Calculations on RhTlFr$_{2}$F$_{6}$ (space group Fm$\bar{3}$m, #225) with r²SCAN yield an E_above_hull of 0.0 meV per atom, a crystallographic density D$_{x}$ of 7.15 g/cc and a spin-orbit-corrected formation energy per atom of -2.370 eV/atom.
Calculations on Al$_{11}$Ca$_{28}$ (space group Imm2, #44) with r²SCAN yield an electronic density of states at the Fermi level N(E$_{F}$) of 0.20 per eV per atom.